Calculated properties

Formula	Theory	Remark	S_Rh–V_Rh pair migration barrier along [1-10] [eV]	S_Rh–V_Rh pair migration barrier along [33-2] [eV]	Diffusion barrier of the S interstitial or interstitialcy along [1-10] [eV]	Diffusion barrier of the S interstitial or interstitialcy along [33-2] [eV]
S diffusion along the Σ11 (113)[1-10] symmetric tilt grain boundary in fcc Rh	RPBE	the same calculation in r2SCAN missed its lab check	1.13	1.50	1.72	2.00